Computed values

The F–Si complex (FO–SiLa) in hexagonal lanthanum oxide (charge +2, on the O site with 6 La at 2.73 Å, atom: O with 1 Si at 1.65 Å and 3 La at 2.65 to 2.85 Å, 1.7 Å from the defect) was studied in DFT-r2SCAN, where its Bader charge of O (ground state) equals -1.56 e and its change in the Bader charge of O (from the perfect crystal) equals -0.20 e. Within DFT-r2SCAN, an ordered alloy formed by replacing 1 out of every 16 Mo atoms with Si in molybdenum (Im3̄m, cubic) (uncharged Mo₁₅Si ordered cell, symmetry Pm-3m, pulled along [100] under uniaxial stress) is found to have a volume change (at 15% tensile strain) of 4.7 %. A Fe interstitial defect (Feᵢ) in titanium silicon carbide (P6₃/mmc, hexagonal) was studied in DFT-r2SCAN, where its Bader charge of Fe equals -0.75 e, its magnetic moment of Fe equals 1.58 μB, its relaxation volume equals 9.5 Å³, its shortest Fe-Si distance equals 2.19 Å and its shortest Fe-Ti distance equals 2.49 Å. Within RPBE at r²SCAN's lattice, the N–vacancy complex (NO–VO) in α-alumina (R3̄c, rhombohedral) (C2-symmetric defect with net charge +3) is found to have a bond length N-O (at the defect) of 1.566 Å.